r²SCAN+rVV10 on r²SCAN geometries predicts that an extra Cu atom in amorphous Si2N2O (Fermi level at mid-gap) (remark: not checked against measurements; a learned potential made the glass; the guest binds to a flaw of the glass in some cells) has a thermodynamically stable charge state of 1 e.
HSE06 on r²SCAN geometries gives silicon interstitial at the Lomer edge dislocation in Si in Fd-3m (Burgers vector 1/2⟨110⟩, line along ⟨110⟩, glide plane (001), core structure: 5/7 ring, one defect per 15.4 Å of line) (remark: not checked against measurements; the crystal between the cell's cores is strongly sheared) a stable q (core site, E_F − E_V = E_g/2) of 0.00 e, a most stable charge state in the bulk with the Fermi level at mid-gap of 2 e, a charge transition level ε(0/-1) at the dislocation core, relative to the bulk VBM of 0.67 eV, a (+2/+1) transition level above the bulk valence band maximum for the defect in bulk material of 0.70 eV, a (+1/0) transition level above the bulk valence band maximum for the defect in bulk material of 0.76 eV and a (0/-1) transition level above the bulk valence band maximum for the defect in bulk material of 0.96 eV.